DFT-r2SCAN predicts that Sc2Pt4Ga3 in C2/m has an average QTAIM charge of Sc of 1.67 e, an average QTAIM charge of Pt of -1.25 e and an average QTAIM charge of Ga of 0.55 e.
DFT-r2SCAN predicts that Ce₃Si₂S₈Cl in C2/c, monoclinic has an average QTAIM charge of Ce of 1.97 e, an average QTAIM charge of Si of 2.73 e, an average QTAIM charge of S of -1.33 e and an average QTAIM charge of Cl of -0.75 e.
DFT-r2SCAN gives Sr₂FeN₂ in C2/m, monoclinic an average QTAIM charge of Sr of 1.40 e, an average QTAIM charge of Fe of 0.63 e and an average QTAIM charge of N of -1.72 e.
r²SCAN+rVV10 predicts that Ca(SH)Cl in C2/m, monoclinic has an average QTAIM charge of Ca of 1.57 e, an average QTAIM charge of H of 0.00 e, an average QTAIM charge of S of -0.76 e and an average QTAIM charge of Cl of -0.82 e.
DFT-r2SCAN gives KIrPtGe₂ in I4̄m2, tetragonal an average QTAIM charge of K of 0.79 e, an average QTAIM charge of Ir of -0.60 e, an average QTAIM charge of Pt of -0.68 e and an average QTAIM charge of Ge of 0.25 e.
DFT-r2SCAN predicts that cubic BaPbO3 in Pm-3m has an average QTAIM charge of Ba of 1.61 e, an average QTAIM charge of Pb of 2.16 e and an average QTAIM charge of O of -1.25 e.
DFT-r2SCAN predicts that α-AgSO4 in C2/c has an average QTAIM charge of Ag of 1.15 e, an average QTAIM charge of S of 4.05 e and an average QTAIM charge of O of -1.30 e.
DFT-r2SCAN predicts that Cs₃MgF₅ in I4/mcm, tetragonal has an average QTAIM charge of Cs of 0.91 e, an average QTAIM charge of Mg of 1.77 e and an average QTAIM charge of F of -0.90 e.
DFT-r2SCAN gives D88 Mo₅Si₃ an average QTAIM charge of Mo of 0.36 e and an average QTAIM charge of Si of -0.60 e.
DFT-r2SCAN predicts that YMn₂P₂ in I4/mmm, tetragonal has an average QTAIM charge of Y of 1.74 e, an average QTAIM charge of Mn of 0.57 e and an average QTAIM charge of P of -1.44 e.
DFT-r2SCAN predicts that Na₂BSO₄F₃ in P1̄, triclinic has an average QTAIM charge of Na of 0.91 e, an average QTAIM charge of B of 2.50 e, an average QTAIM charge of S of 4.08 e, an average QTAIM charge of O of -1.46 e and an average QTAIM charge of F of -0.86 e.
r²SCAN+rVV10 gives C₄H₁₀Cl₂NOP in P2₁/c, monoclinic an average QTAIM charge of C of 0.08 e, an average QTAIM charge of H of 0.07 e, an average QTAIM charge of P of 3.37 e, an average QTAIM charge of O of -1.49 e, an average QTAIM charge of N of -1.65 e and an average QTAIM charge of Cl of -0.62 e.